Compound; Symmetry; System; Method; Remark; Result
Cd1 In1 S1 Sb1(0001) slab; R3m, #160; Cd termination above S; r2SCAN+rVV10; -; workfunction 2.9 eV
C4 Y3; P4/mnc, #128; neutral yttrium vacancy, Wyckoff position 16i (0.1, 0.71, 0.15), Y-rich limit; DFT-r2SCAN; -; formation energy of the unrelaxed defect 5.90 eV
Cs1 F6 Ni2; Fd3̄m, #227; -; DFT-r2SCAN; -; "nickel site moment 1.35 Bohr magnetons; fluorine site moment 0.03 Bohr magnetons"
B4 zinc oxide; -; pair made of nitrogen incorporated on the oxygen sublattice and a zinc vacancy; PBE0; N_O–v_Zn can rearrange into a lower defect; "association energy ((N_O-V_Zn)⁺¹ from N_O⁺¹ + V_Zn⁰, positive means attraction) 4.00 eV; association energy ((N_O-V_Zn)⁻² from N_O⁰ + V_Zn⁻², positive means attraction) 0.71 eV"